Calculations on tantalum at an interstitial site (Ta_i) in cubic GaAs (net spin 2 μB at charge +1 and 1 μB at charge 0) with HISS (remark: such values missed their lab check) yield a relaxation energy (charge +1, from the geometry of charge 0) of 0.22 eV, a Huang Rhys factor (charge +1, from the geometry of charge 0) of 19, an effective phonon energy (charge +1, along the +1/0 configuration coordinate) of 11 meV, a relaxation energy (charge 0, from the geometry of charge +1) of 0.21 eV, a Huang Rhys factor (charge 0, from the geometry of charge +1) of 16 and an effective phonon energy (charge 0, along the +1/0 configuration coordinate) of 12 meV.
With HSE, we obtain for carbon on the aluminum site (C_Al) in α-Al2O3 (net spin 1 μB at charge +2 and 0 μB at charge +1) (remark: from an extrapolated curve; such values missed their lab check) a relaxation energy (charge +2, from the geometry of charge +1) of 1.20 eV and a Huang Rhys factor (charge +2, from the geometry of charge +1) of 18.
With r²SCAN, we obtain for hydrogen at an interstitial site next to boron on the aluminum site (H_i–B_Al) in wurtzite AlN (net spin 1 μB at charge 0 and 0 μB at charge -1, in a metastable form at charge 0) (remark: one charge is never the lowest (negative U); such values missed their lab check) a relaxation energy (charge 0, from the geometry of charge -1) of 0.72 eV, a Huang Rhys factor (charge 0, from the geometry of charge -1) of 11, an effective phonon energy (charge 0, along the 0/-1 configuration coordinate) of 59 meV, a relaxation energy (charge -1, from the geometry of charge 0) of 0.81 eV, a Huang Rhys factor (charge -1, from the geometry of charge 0) of 11 and an effective phonon energy (charge -1, along the 0/-1 configuration coordinate) of 63 meV.
Calculations on fluorine on the sulfur site (F_S) in molybdenite (MoS2) (space group #194) (net spin 0 μB at charge +1 and 1 μB at charge 0) with HSE (remark: such values missed their lab check) yield a relaxation energy (charge +1, from the geometry of charge 0) of 0.41 eV, a Huang Rhys factor (charge +1, from the geometry of charge 0) of 13, an effective phonon energy (charge +1, along the +1/0 configuration coordinate) of 32 meV, a relaxation energy (charge 0, from the geometry of charge +1) of 0.34 eV, a Huang Rhys factor (charge 0, from the geometry of charge +1) of 15 and an effective phonon energy (charge 0, along the +1/0 configuration coordinate) of 22 meV.
With HSE, we obtain for lanthanum on the hafnium site (La_Hf) in ferroelectric orthorhombic HfO2 (net spin 2 μB at charge +1 and 1 μB at charge 0, in a metastable form at charge 0) (remark: the same atoms are lower as another defect; from an extrapolated curve; such values missed their lab check) a relaxation energy (charge +1, from the geometry of charge 0) of 1.05 eV and a Huang Rhys factor (charge +1, from the geometry of charge 0) of 30.
Calculations on Ca on Ga's site next to a vacancy of Ga in wurtzite GaN (space group P63mc) (net spin 1 μB at charge -1 and 2 μB at charge -2, in a metastable form at charge -2) with HISS (remark: one charge is never the lowest (negative U); the pair isn't bound at some charges; such values missed their lab check) yield a relaxation energy (charge -1, from the geometry of charge -2) of 1.08 eV, a Huang Rhys factor (charge -1, from the geometry of charge -2) of 36, an effective phonon energy (charge -1, along the -1/-2 configuration coordinate) of 27 meV, a relaxation energy (charge -2, from the geometry of charge -1) of 1.13 eV, a Huang Rhys factor (charge -2, from the geometry of charge -1) of 35 and an effective phonon energy (charge -2, along the -1/-2 configuration coordinate) of 29 meV.
Calculations on a technetium substitutional (Tc_Si) in diamond cubic Si (space group #227) (net spin 1 μB at charge 0 and 0 μB at charge -1) with HSE (remark: such values missed their lab check) yield a relaxation energy (charge 0, from the geometry of charge -1) of 0.07 eV, a Huang Rhys factor (charge 0, from the geometry of charge -1) of 1.8, an effective phonon energy (charge 0, along the 0/-1 configuration coordinate) of 36 meV, a relaxation energy (charge -1, from the geometry of charge 0) of 0.07 eV, a Huang Rhys factor (charge -1, from the geometry of charge 0) of 1.8 and an effective phonon energy (charge -1, along the 0/-1 configuration coordinate) of 38 meV.
With HISS, we obtain for carbon on the lanthanum site (C_La) in A-La2O3 (net spin 0 μB at charge -1 and 1 μB at charge -2, in a metastable form at charge -1) (remark: it has rearranged away from the named sites; one charge is never the lowest (negative U); the same atoms are lower as another defect; from an extrapolated curve; such values missed their lab check) a relaxation energy (charge -2, from the geometry of charge -1) of 1.32 eV and a Huang Rhys factor (charge -2, from the geometry of charge -1) of 37.